DFT results

C18H10F6 (P-1, No. 2) | DD-PBE0 | theoretical lowest direct bandgap: 2.926 eV
ordered GaSe0.75S0.25 (P63mc, No. 186), uniaxial strain ε = +2.4% along [1-100] | M06-2X | theoretical lowest direct bandgap: 4.426 eV
Cs1 Na2 Sb1 Se4 (I-42m, No. 121), uniaxial strain ε = +1.6% along [100] | mBEEF | theoretical lowest direct bandgap: 2.251 eV
3R-AgAlO2, uniaxial strain ε = +1.5% along [11-20] | DSH | theoretical lowest direct bandgap: 5.000 eV | 50th-percentile optical transition energy: 7.334 eV
Be2 Hg2 Mg1 Te5 (R3m, No. 160), 1 GPa | HSE06 | theoretical lowest direct bandgap: 1.416 eV
ordered WSe1.25Te0.75 (Cm, No. 8), uniaxial strain ∥ [010]: +3.6%, transverse dimensions constant | rev-vdW-DF2 | theoretical lowest direct bandgap: 0.971 eV
4H-ZnS, biaxially strained by -0.5% in the (11-20) plane | HSE06 | theoretical lowest direct bandgap: 3.390 eV | 50th-percentile optical transition energy: 7.726 eV | average in-plane normal stress (+ tensile, − compressive): -0.620 GPa; vs experiment: unstrained ZnS (4H, P63mc): band gap 3.85 eV
Ba2 Hf1 O1 S3 (Immm, No. 71), biaxially strained by -0.5% in the (001) plane | SCAN0 | theoretical lowest direct bandgap: 3.476 eV